## CrB-type ZrAl in Cmcm, No. 63
HSE06 results
density of states within about 0.4 eV of the Fermi energy: 0.531 states/eV per atom